DFT results

amorphous HfO2 with 6.7 OH per nm², reaction O-H* + Hf(NO3)4 → O-Hf(NO3)3* + HNO3 at a full inhibitor layer of bis(dimethylamino)dimethylsilane (bound by SiMe2(NMe2)2 + H* → SiC4H12N* + C2H7N; 1.7 per nm²), 1.19 nm² cell by optB88-vdW//r2SCAN+rVV10 (remark: not checked against measurements; one patch of a glass that a learned potential made) -> reaction energy (from the separated reactants to the adsorbed products) -1.25 eV, reaction energy (from the separated reactants to the separated products) -1.47 eV
clean TiN(100) surface, reaction RuCpEt(CO)2 → Ru(C5H5)Et(CO)* + CO* (RuCpEt(CO)2 = dicarbonyl(cyclopentadienyl)(ethyl)ruthenium) at a full inhibitor layer of bis(dimethylamino)dimethylsilane (bound by SiMe2(NMe2)2 → SiC4H12N* + C2H6N*; 1.1 per nm²), less one molecule per cell,, 10 Pa gas pressure, 1.78 nm² cell by transition-state theory on rev-vdW-DF2//r2SCAN+rVV10 (remark: not checked against measurements; an unconfirmed saddle; other bonds change too; the product can fall back, so it assumes a further step that takes 1 s; with estimated vibrations) -> log10 of the net rate per site in s⁻¹, ignoring competing reactions (150 °C) -7.3, log10 of the net rate per site in s⁻¹, ignoring competing reactions (250 °C) -9.0, log10 of the net rate per site in s⁻¹, ignoring competing reactions (350 °C) -10.2
a-SiO₂ (F coverage: 4.1 nm⁻²), reaction MoOCl4 → MoOCl4* (with its Mo=O added across a bond of the surface's Si, which opens), A = 1.45 nm² per cell by optB88-vdW//r2SCAN+rVV10 (remark: not checked against measurements; one patch of a glass that a learned potential made; the slab has a lower form) -> reaction energy (from the separated reactants to the adsorbed products) -0.17 eV
Ru(0001) with a (2×2) overlayer of 0.25 ML O in hcp hollow sites, bis(ethylcyclopentadienyl)ruthenium adsorbed on a full inhibitor layer of (dimethylamino)trimethylsilane (bound by SiMe3(NMe2) → SiC3H9* + C2H6N*; 1.1 per nm²), less one molecule per cell,, A = 1.76 nm² per cell by r2SCAN+rVV10 (remark: not checked against measurements) -> molecular adsorption energy (negative if bound) -1.48 eV
clean W(110) surface, reaction HfCpCl3 → Hf(C5H5)Cl2* + Cl* (HfCpCl3 = trichloro(cyclopentadienyl)hafnium) at a full inhibitor layer of aniline (bound by aniline → C6H6N* + ½ H2; 2.7 per nm²), 10 Pa gas pressure, 1.48 nm² cell by transition-state theory on r2SCAN+rVV10 (remark: not checked against measurements; from a constrained structure, not a true saddle; the product can fall back, so it assumes a further step that takes 1 s; the top may be a constrained point on the way into the layer; with estimated vibrations) -> log10 of the net rate per site in s⁻¹, ignoring competing reactions (150 °C) -4.0, log10 of the net rate per site in s⁻¹, ignoring competing reactions (250 °C) -6.1, log10 of the net rate per site in s⁻¹, ignoring competing reactions (350 °C) -7.4
clean Cu(111) surface, reaction [CH3O3S]* + Hf(NMe2)4 → NMe2* + [CH3O3S]Hf(NMe2)3* (Hf(NMe2)4 = tetrakis(dimethylamido)hafnium) at a full inhibitor layer of methanesulfonic acid (bound by MeSO3H → CH3SO3* + ½ H2; 5.4 per nm²), A = 1.48 nm² per cell by optB88-vdW//r2SCAN+rVV10 (remark: not checked against measurements; a lower path may exist; an inhibitor lifts off the surface, over an unknown barrier; from a constrained structure, not a true saddle; includes a rearrangement of the surface; other bonds change too; the reference layer relaxed to a lower form; the top may be a constrained point on the way into the layer) -> transition-state energy (relative to the separated reactants) -0.16 eV
clean Mo(110) surface, reaction C3H9Si* → CH3* + C2H6Si* at a full inhibitor layer of (diethylamino)trimethylsilane (bound by SiMe3(NEt2) → C4H10N* + SiC3H9*; 1.3 per nm²), A = 1.54 nm² per cell by transition-state theory on rev-vdW-DF2//r2SCAN+rVV10 (remark: r2SCAN+rVV10 missed its lab check on layers' densities and losses; with estimated vibrations) -> Arrhenius activation energy of the forward reaction (250 °C) 0.43 eV, log10 of the rate constant of the forward reaction in s⁻¹ (250 °C) 8.9, log10 of the forward rate per site in s⁻¹, ignoring the reverse reaction (250 °C) 8.9